formula; symmetry; case; theory; result
Sc2AlN3; Immm; -; PET-OMAD-S (machine-learned potential); lowest optical phonon at the zone centre (negative if imaginary) 141.6 cm⁻¹
Cd2Zn2Se2TeS; P3m1; -; PET-MAD-S 1.6 (machine-learned potential); lowest optical phonon at the zone centre (negative if imaginary) 28.74 cm⁻¹
ilmenite-type zinc metastannate; R-3; biaxially strained by +0.5% in the (0001) plane; PET-OMat-S (machine-learned potential); lowest optical phonon at the zone centre (negative if imaginary) 102.8 cm⁻¹
YScN2; P4/mmm; +1% uniaxial deformation along [110]; DFT-PBEsol; lowest optical phonon at the zone centre (negative if imaginary) -147.2 cm⁻¹
Bi2VAsO8; I-4; -; PET-OMat-S (machine-learned potential); lowest optical phonon at the zone centre (negative if imaginary) 69.50 cm⁻¹
InAlHf2O6; P4/mmm; -; MACE-MPA-0 (machine-learned potential); lowest optical phonon at the zone centre (negative if imaginary) -247.3 cm⁻¹
YSi2; P6/mmm; -; PET-OMAD-S (machine-learned potential); lowest optical phonon at the zone centre (negative if imaginary) 174.0 cm⁻¹
BaMoSe4; I41/a; -; WC; lowest optical phonon at the zone centre (negative if imaginary) -31.32 cm⁻¹
KSrCO3F; P-6m2; biaxially strained by +3% in the (11-20) plane; DFT-PBE; "lowest optical phonon at the zone centre (negative if imaginary) 65.39 cm⁻¹; mean electronic relative permittivity 2.270; long-wavelength refractive index (mean over directions) 1.507"
CoSb6Te2; P-62m; -; PET-OMat-S (machine-learned potential); lowest optical phonon at the zone centre (negative if imaginary) -76.82 cm⁻¹
Ge2SSe; R-3m; -; DFT-PBEsol; lowest optical phonon at the zone centre (negative if imaginary) -85.14 cm⁻¹
HgCdSeTe; Pmm2; in the HgZnSeTe lattice; DFT (LDA); lowest optical phonon at the zone centre (negative if imaginary) -28.78 cm⁻¹
In4Al4P4Sb3As; R3m; biaxially strained by -1% in the (0001) plane; PET-MAD-S 1.6 (machine-learned potential); lowest optical phonon at the zone centre (negative if imaginary) 39.67 cm⁻¹
Li2PbNAs; P4/mmm; -; MACE-MPA-0 (machine-learned potential); lowest optical phonon at the zone centre (negative if imaginary) -58.07 cm⁻¹
ScInN2; R-3m; biaxially strained by +0.75% in the (0001) plane; DFT-PBEsol; lowest optical phonon at the zone centre (negative if imaginary) 130.6 cm⁻¹
CuAu-ordered Ga2AsSb; P-4m2; -; DFT-r2SCAN; lowest optical phonon at the zone centre (negative if imaginary) 64.80 cm⁻¹